Compound; System; Method; Remark; Result
aqueous hydrolysis of the silicon–nitrogen bond by H2O in silicon nitride modeled as the Si(NH2)2(OH)-NHSiH3 cluster; pure water, 4 explicit water molecules added, via the associative pathway; LC-ωPBE-D3(BJ)/SMD//B3LYP-D4; "this method missed its lab check; the change with temperature is unreliable; ωB97M-V's Si-N barriers are far below those from measured etch rates"; "log₁₀(k_TST/s⁻¹) per bond (pure H₂O, 80 °C) 3.1; log₁₀(k_TST/s⁻¹) per bond (pure H₂O, 160 °C) 3.1"
gallium arsenide GaAs; As-Sn pair (As_Ga–Sn_Ga), charge 0, spin 1/2, about Cs symmetry, nucleus: As with 2 Ga at 2.45 Å and 1 Sn at 2.57 Å, 3.24 Å from the atom with the most spin; hybrid DFT (HSE06); "the isotropic part lacks core polarization; in a test radical the isotropic part was over 25% off the all-electron value"; "⁷⁵As isotropic hyperfine coupling constant a_iso 98.8 MHz; b(⁷⁵As) (anisotropic hf term, A∥ = a + 2b) 2.99 MHz"
amorphous 4:1:1 indium-gallium-zinc oxide; "O atom (bonded to 3 In and 1 Zn; 3.56 Å from the defect) at interstitial H (charge +1; as a hydroxyl; nearest metals Ga at 2.7 Å, In at 2.7 Å, In at 2.8 Å, In at 2.9 Å and In at 3.0 Å)"; LAK on r2SCAN geometries; "such values missed their lab check; a learned potential made the glass; includes a lasting rearrangement of the glass"; C_Q (e²qQ/h) of ¹⁷O -2.05 MHz
initially bare Al(111), then modified (added Cl: 14.5 per nm²); recoil ejection of AlCl from the surface, kick along the outward normal to the group fragment of 1 Al and 1 Cl as a whole with ligands that it shared with its neighbours, which has 8 Al-Al and 1 Cl-Al bonds to the surface and whose Al lies 5.68 Å below the highest atom, 0.83 nm² cell at 0 K, one trajectory after a recoil of 11.31 eV, the departing fragment being the kicked atoms with any ligands that hung on them, less any that have broken away; r2SCAN molecular dynamics; -; "kinetic energy associated with the fragment's normal velocity at 377.68 fs 0.46 eV; kinetic energy associated with the fragment's normal velocity at 420.14 fs 0.47 eV; kinetic energy associated with the fragment's normal velocity at 470.41 fs 0.32 eV"